Computed values

Task: estimate the r2SCAN on HSE06 geometries result for In on Ga's site next to Li on Ga's site in wurtzite GaN (P63mc) (charge -1, spin 1/2, about Cs symmetry, nucleus: In with 4 N at 2.08 to 2.13 Å, part of the defect, 5.05 Å from the atom with the most spin) (remark: the isotropic part lacks core polarization).
Answer: ¹¹⁵In isotropic hyperfine constant -19.7 MHz and axial hyperfine parameter b for indium-115 (with A∥ = a + 2b) 4.52 MHz

Q: What does r2SCAN on HSE06 geometries give for the Zr-Mg pair (Zr_In–Mg_In) in c-In2O3 (charge +1, spin 1/2, on the In site with 6 O at a mean 2.18 Å and the In site with 6 O at a mean 2.19 Å, about C1 symmetry, nucleus: In with 5 O at 2.09 to 2.19 Å, 2.58 Å from the atom with the most spin) (remark: the isotropic part lacks core polarization)?
A: The ¹¹⁵In isotropic hyperfine constant is -201 MHz and the axial hyperfine parameter b for indium-115 (with A∥ = a + 2b) is 1.52 MHz.

Q: What does PBEsol on HSE06 geometries give for the N-N pair (N_O–N_O) in indium gallium zinc oxide (InGaZnO4) (P2/m) (Ga and Zn ordered in rows, charge +2, spin 1, on the O site with 2 Ga and 2 Zn at a mean 1.99 Å and the O site with 3 In and 1 Zn at a mean 2.12 Å, about C1 symmetry, nucleus: In with 5 O at 2.08 to 2.31 Å and 1 N at 2.22 Å, 2.22 Å from the atom with the most spin) (remark: the ground state is unsure; the isotropic part lacks core polarization)?
A: The ¹¹⁵In isotropic hyperfine constant is 286 MHz and the axial hyperfine parameter b for indium-115 (with A∥ = a + 2b) is 13.9 MHz.

Task: estimate the PBEsol on HSE06 geometries result for Fe at the In position (Fe_In) in indium phosphide (InP) (charge -1, spin 2, about D2d symmetry, nucleus: In with 4 P at 2.56 Å, 8.34 Å from the atom with the most spin, mean of 8 alike) (remark: a mean over unlike nuclei or directions; another electronic state than HSE06's; the isotropic part lacks core polarization).
Answer: ¹¹⁵In isotropic hyperfine constant 3.72 MHz and axial hyperfine parameter b for indium-115 (with A∥ = a + 2b) 0.21 MHz